Calculated properties

F_i at the 90° C-core Shockley partial in the basal plane of hexagonal SiC [P6$_3$mc, #186] (4H polytype, Burgers vector 1/3⟨1-100⟩, line along ⟨11-20⟩, glide plane (0001), core structure: glide set, with the double-period reconstruction, one defect per 12.3 Å of line) was studied in dielectric-dependent r2SCAN hybrid on r2SCAN geometries (remark: the same calculation in r2SCAN missed its lab check in Si), where its binding energy to the dislocation (positive if they attract, Fermi level at mid-gap, charge 0 at the core and -1 in the bulk) equals 2.12 eV.